Calculated properties

When a-ZnSiWOx (Zn:Si:W = 54:26:20) is calculated with r2SCAN (remark: a learned potential made the glass), the static relative permittivity εr is 9.77. We ran r2SCAN+rVV10 on a-Ge–Te–S (19 at.% Ge, 72 at.% Te and 9 at.% S) (remark: a learned potential made the glass) and found that its volumetric mass density is 5.162 g/cm3, its modulus of elasticity in tension is 16.7 GPa, its mean coordination number is 2.49, its mean bond length is 2.655 Å and its formation energy per atom is 0.0376 eV/atom. When a-Si-Ca-O-N (cation ratio Si:Ca = 94:6, N/(N+O) = 0.5) is calculated with r2SCAN (remark: a learned potential made the glass), the static relative permittivity εr is 6.48. We ran a learned potential on a-SiYAlOx (Si:Y:Al = 50:36:14) and found that its volumetric mass density is 3.462 g/cm3, its atomic density is 73.66 atoms/nm³ and its ⟨CN_cation⟩ is 4.967. We ran r2SCAN on Ni–Fe–B–C metallic glass (40 at.% Ni, 36 at.% Fe, 17 at.% B and 7 at.% C) (remark: a learned potential made the glass) and found that its volumetric mass density is 7.721 g/cm3, its mean coordination number is 11.7, its mean bond length is 2.408 Å and its formation energy per atom is 0.0412 eV/atom. We ran r2SCAN+rVV10 on a-Si0.221C0.632N0.147:H (5 at.% H, density 3.025 g/cm³) (remark: a learned potential made the glass) and found that its modulus of elasticity in tension is 349 GPa, its mean coordination number is 3.57, its mean bond length is 1.647 Å, its formation energy per atom is 0.163 eV/atom and its pressure P is 15 GPa. When a-TiBiOx (Ti:Bi = 90:10) is calculated with r2SCAN (remark: a learned potential made the glass), the static relative permittivity εr is 30.8. We ran r2SCAN on a-Si-Y-Al-O-N (cation ratio Si:Y:Al = 37:36:27, N/(N+O) = 0.2) (remark: a learned potential made the glass) and found that its formation energy per atom is -2.891 eV/atom. When a-Ge–Sb–Se (8 at.% Ge, 30 at.% Sb and 62 at.% Se) is calculated with r2SCAN with HSE06's shift (remark: a learned potential made the glass; this method failed a lab check: Tauc gap, between like materials), the calculated band gap energy by the Tauc method is 1.60 eV. We ran r2SCAN+rVV10 on a-LaTiOx (La:Ti = 60:40) (remark: a learned potential made the glass) and found that its volumetric mass density is 5.498 g/cm3, its modulus of elasticity in tension is 88.5 GPa, its ⟨CN_cation⟩ is 6.48, its mean bond length is 2.311 Å and its formation energy per atom is -3.63 eV/atom. We ran r2SCAN with HSE06's shift on a-P–Te–Se (9 at.% P, 25 at.% Te and 66 at.% Se) (remark: a learned potential made the glass) and found that its index of refraction at 1550 nm is 3.328. When Co–Fe–B metallic glass (37 at.% Co, 28 at.% Fe and 35 at.% B) is calculated with r2SCAN (remark: a learned potential made the glass), the volumetric mass density is 7.530 g/cm3, the mean coordination number is 11.8, the mean bond length is 2.349 Å and the formation energy per atom is -0.0478 eV/atom.